DFT results

In3P2As [C2] by r²SCAN => lattice constant a 13.36 Å, lattice constant b 5.970 Å, lattice constant c 8.451 Å
Cs<sub>2</sub>PtSSe [Imm2, #44], neutral vacant Pt site, 35 atoms per supercell by r²SCAN (remark: doubtful: the moment doesn't fit the electron count, so bands are partly filled on this k-mesh) => net spin moment of the cell 1.322 μB, largest spin moment on one atom 0.142 μB
VIr<sub>3</sub> [Pm-3m, #221], Pt at the vanadium position, 1 out of 8 by r²SCAN => density of states within about 0.4 eV of the Fermi level 0.673 states/eV per atom
HgZn2S3 [Fdd2], (010) surface, 5.9 Å film by GGA-PBEsol => electron affinity 4.04 eV
Al<sub>2</sub>Si<sub>2</sub>O<sub>7</sub> [C2/m, #12] by LDA => formation energy -3.24 eV/atom [measured: Al2Si2O7 (metakaolinite): formation enthalpy = -792.7 kcal/mol (298 K)]
Mg<sub>8</sub>AuAl<sub>2</sub>(0 0 1) surface [Immm, #71], 7.1 Å thick film by r2SCAN+rVV10 => work function 4.07 eV
LaRuNiAs2 [P4/nmm], (100) surface, 6.4 Å film by HSE => work function 4.03 eV
BaCa<sub>2</sub>MgSi<sub>2</sub>O<sub>8</sub> [P-3, #147] by GGA-PBEsol => formation energy -3.11 eV/atom
Ba2Sn3O8 [C2/m], (110) surface, 17.1 Å film by optPBE-vdW => ionization potential 5.11 eV
magnesium orthovanadate(0001) surface [R-3m, #166], 4.6 Å thick film by LDA+U => ionization potential 3.96 eV
CePtAl<sub>4</sub>Ge<sub>2</sub> [R-3m, #166], neutral Al self-interstitial, 32 atoms per supercell by r²SCAN (remark: doubtful: the cell isn't fully relaxed) => density of states within about 0.4 eV of the Fermi level 0.592 states/eV per atom, spin polarisation near the Fermi level 60.34 %, net spin moment of the cell 3.867 μB, largest spin moment on one atom 0.925 μB
Al<sub>2</sub>PSb(1 1 0) surface [I-42d, #122], 6.2 Å thick film by r²SCAN => ionization potential 5.35 eV
BeZnS<sub>2</sub>(0 1 0) surface [Pmn2<sub>1</sub>, #31], 7.2 Å thick film by HSE => electron affinity 2.48 eV
In<sub>8</sub>N<sub>3</sub>As<sub>5</sub> [Pmm2, #25] by Hartree-Fock => calculated widest gap near the Fermi level 3.811 eV, calculated gap between filled and empty levels 3.811 eV
Hf<sub>2</sub>TiMoN<sub>2</sub> [Amm2, #38], S at the N position (next to 4 Hf, 1 Mo and 1 Ti), 1 out of 8 by GGA-PBEsol => substitution energy 2.39 eV
YPd<sub>4</sub>Au<sub>3</sub> [Pmma, #51], Pt at the Au position (site 2 of 3), 1 out of 12 by r²SCAN => lattice constant a 9.276 Å, lattice constant b 6.016 Å, lattice constant c 4.884 Å, mean distance from the doped site to its 12 nearest neighbours 2.898 Å, change in volume per atom -0.422 %
Pd<sub>2</sub>Ge<sub>2</sub>SeS [P2<sub>1</sub>, #4] by r²SCAN => formation energy -0.47 eV/atom
La<sub>4</sub>Te<sub>7</sub> [Cmm2, #35] by r2SCAN+D3(BJ)-ATM => density of states within about 0.4 eV of the Fermi level 0.146 states/eV per atom
LiAgCl<sub>2</sub> [I-42d, #122], neutral vacant Li site, 32 atoms per supercell by GGA-PBEsol => net spin moment of the cell 0.936 μB, largest spin moment on one atom 0.105 μB
Zr4O [R-3], neutral O interstitial, 30-atom cell, Zr-rich by r²SCAN => formation energy 0.36 eV
MnTiVS4 [Cm], (010) surface, 6.5 Å film by GGA-PBEsol (remark: doubtful) => work function 5.03 eV
MnNi<sub>5</sub>Se<sub>8</sub> [I-4m2, #119], Fe at the Ni position (6-fold site), 1 out of 10 by GGA-PBEsol (remark: doubtful) => lattice constant a 6.980 Å, lattice constant c 9.876 Å, mean distance from the doped site to its 6 nearest neighbours 2.350 Å, change in volume per atom 0.929 %
Ga2TeSe [P3m1], sheet, 3 layers by MS2 (remark: doubtful: the run may have ended in a false, metastable or unconverged electronic or spin state) => electron affinity 3.77 eV
YPd<sub>2</sub>Ga, (100) film, thickness ≈ 7 Å, Si substituted for the outermost Ga by GGA-PBEsol => work function 4.44 eV
HfZr<sub>4</sub>N<sub>4</sub> [I4/m, #87] by HSE12 => density of states within about 0.4 eV of the Fermi level 0.318 states/eV per atom
Cu3N [Pm-3m], Ag substituting for Cu, 1 in 24 by PET-OMat-S (machine-learned potential) => substitution energy 0.71 eV
GeSi<sub>3</sub>C<sub>3</sub>Sn [P3m1, #156] by GGA-PBEsol => formation energy 0.38 eV/atom
LaAuAs [P3m1, #156], neutral vacant La site, 27-site supercell, all Δμ = 0 relative to the elemental phases by r²SCAN => formation energy 3.25 eV
La2Rh4AlGe3 [P-4m2], neutral Rh vacancy (site 3 of 3), 30-atom cell, from the pure elements by rev-vdW-DF2 (remark: doubtful: it includes the strain energy of another functional's geometry) => formation energy 1.43 eV
RbMnAs [P4/nmm, #129], neutral vacant As site, 24-site supercell, all Δμ = 0 relative to the elemental phases by MACE-MPA-0 (machine-learned potential) => formation energy 2.81 eV
Ba<sub>3</sub>BiO [Pm-3m, #221], Ge at the Bi position, 1 out of 8 by r²SCAN => lattice constant a 5.436 Å, mean distance from the doped site to its 12 nearest neighbours 3.774 Å, change in volume per atom -0.578 %
ZrAuGe<sub>2</sub>(1 0 1) surface [P4/nmm, #129], 14.4 Å thick film by r²SCAN (remark: doubtful: it includes the strain energy of another functional's geometry) => surface energy 1.28 J/m2